Computed values

Q: What does v2-sregTM give for Sc substituting for Pt in L12 FePt3 (Pm-3m) (4.17% Sc) (remark: not the ground state)?
A: The density of states N(E) averaged over approximately EF ± 0.4 eV is 0.868 states/eV per atom, the spin polarization near EF is -35.57 %, the total magnetization of the cell is 33.48 μB and the largest local magnetic moment (spin contribution) is 3.297 μB.

Task: estimate the HSE06@PBE result for a sheet of WMoSSe3 (Pm) (2 layers) (remark: doubtful).
Answer: ionization energy 5.56 eV

Task: estimate the DFT-HSE06 result for a neutral Au-on-In antisite defect (Au_In) (site 5 of 6) in AgIn₆Au₅Sn₃ (P1) (30 atoms/cell).
Answer: density of states N(E) averaged over approximately EF ± 0.4 eV 0.305 states/eV per atom

Q: What does DFT-PBEsol give for a neutral Ni-site vacancy (V_Ni) in Nb₃Ni (Pm-3n) (Ni-rich case, periodic cell with 32 atoms)?
A: The E_form is 3.38 eV.